DFT results

At the DFT (PBEsol) level, the (010) surface of Au2ZnAl2 in Pmmn (6.5 Å film) shows a workfunction of 4.60 eV.

According to mBEEF, a (101)-cut slab of TaIr (approximately 11 Å thick, {210} in cubic notation, with palladium replacing the outermost iridium) has a workfunction of 4.53 eV.

At the r2SCAN meta-GGA level, Cs2TaF2Br4(110) surface in C2/m, No. 12 (12.2 Å thick) shows a workfunction of 3.46 eV.

According to r2SCAN meta-GGA, Heusler VNi2Al(110) surface (4.1 Å thick) has a workfunction of 4.77 eV.

According to HSE06 hybrid DFT, Rh2In2Sn(100) surface in P4/mbm, No. 127 (3.5 Å thick) (remark: doubtful) has a workfunction of 4.12 eV.

At the r2SCAN+SOC level, PtCu3(100) surface in I4/mmm, No. 139 (7.4 Å thick) shows a workfunction of 4.91 eV.

According to r2SCAN+rVV10, LaAuCu2(11-20) surface in R3m, No. 160 (4.3 Å thick) has a workfunction of 3.91 eV.

According to r2SCAN meta-GGA, MnAu5Cu6(001) surface in Immm, No. 71 (5.9 Å thick) has a workfunction of 4.91 eV.

At the BEEF-vdW level, a (10-10) film of Ti2Rh3Cu (about 7 Å thick ({211} on the underlying cubic axes), with Mn for the outermost Cu) shows a workfunction of 4.17 eV.

At the HSE06 hybrid DFT level, a (11-20)-cut slab of Fe3CoNi (around 7 Å in thickness) (remark: not the ground state) shows a workfunction of 4.00 eV.

According to DFT (PBEsol), Sc4InGeC2(11-20) surface in P-6m2, No. 187 (4.9 Å thick) has a workfunction of 3.23 eV.

At the r2SCAN meta-GGA level, Ba4PtP(001) surface in C2/c, No. 15 (12.7 Å thick) shows a workfunction of 2.31 eV.

At the HSE06 hybrid DFT level, Rh2Co(10-10) surface in P-3m1, No. 164 (6.8 Å thick) (remark: doubtful) shows a workfunction of 4.52 eV.

At the r2SCAN meta-GGA level, a (001)-cut slab of CeSbTe (approx. thickness 9 Å, Se instead of the outermost Te) shows a workfunction of 4.68 eV.

According to r2SCAN meta-GGA, the (010) surface of Zr2TiN2 in C2/m (9.2 Å film) has a workfunction of 3.37 eV.

According to HISS, Rh5Ge2Si(100) surface in Pbam, No. 55 (8.1 Å thick) has a workfunction of 4.62 eV.